NaYbP2S6 [P-1] by rVV10 -> local spin moment on Yb 0.55 μB